{"formula": "CF2O adsorbed on Ir(100)", "xc": "rev-vdW-DF2", "shortest interfacial O–Ir bond, adsorbate O to surface Ir [Å]": 2.02, "shortest interfacial C–Ir bond, adsorbate C to surface Ir [Å]": 2.11, "intra-adsorbate O–C bond length [Å]": 1.34, "intra-adsorbate C–F bond length [Å]": 1.38}